DFT results

BV (Fm3̄m), -2.25% uniaxial strain along [110]; PET-OMat-S (machine-learned potential); strain energy 4.419 meV per atom; uniaxial stress (tension positive) -6.628 GPa
N₂SiZn (Ima2); revPBE+D3(BJ); theoretical E_gap 0.0 eV
CHfNNb (P3m1); PBE; density of states within about 0.2 eV of the Fermi energy 0.663 states/eV per atom; mean Fermi speed 2.942 10⁵ m/s
SSeZr (C2/m), -0.75% uniaxial strain along [010]; HSE06@PBE; theoretical E_gap 1.2 eV; vs experiment: SSeZr (P-3m1): band gap 1.46 eV (single crystal, n-type, approximate)
Ru₉Ta₂W (P4/mmm), +1% biaxial strain in the (001) plane; WC; density of states within about 0.4 eV of the Fermi energy 1.026 states/eV per atom
Sc2InAlO6 (R3); SevenNet-l3i5 (machine-learned potential) (remark: without LO-TO splitting); highest optical phonon frequency at Γ 644 cm^-1
thortveitite-type As₂Mg₂O₇, +1.6% uniaxial strain along [100]; GW (G₀W₀@PBE); theoretical minimum direct energy gap 5.865 eV
antifluorite Li₂Te; r2SCAN; electron effective mass 0.35 m_0
CdNi₄O₇ (C2/c); r2SCAN; theoretical Eg sampled on the k-grid (possibly larger than the full-zone gap, set to 0 when less than 0.1 eV) 0.00 eV
CdS₃Se₂Zn₄ (R3m); PBEsol; lowest zone-centre optic mode frequency (negative when imaginary) 33.52 cm^-1
rocksalt NTi; r2SCAN; bulk modulus 300 GPa; vs experiment: bulk modulus 325 GPa (cubic)
BaO₆Pb₂Sr (Fm3̄m); PBEsol (remark: without LO-TO splitting); highest optical phonon frequency at Γ 676 cm^-1